Calculated properties

compound  system  theory  remark  C_Q (e²qQ/h) of ¹¹⁵In [MHz]
InGaZnO₄ (amorphous, low density, 4.75 g/cm³)  In atom (bonded to 5 O; 2.81 Å from the defect) at interstitial H (charge -1; as a hydroxyl; nearest metals Zn at 2.4 Å, Zn at 2.4 Å, Zn at 2.5 Å, Zn at 2.5 Å and Ga at 2.6 Å)  LAK on r2SCAN geometries  such values missed their lab check, which had only other elements; a learned potential made the glass; it may ionize in a larger cell; metals trap two of the electrons, and in HSE06 such forms are almost never as stable as charge +1; the sign means little, as η is near 1  -137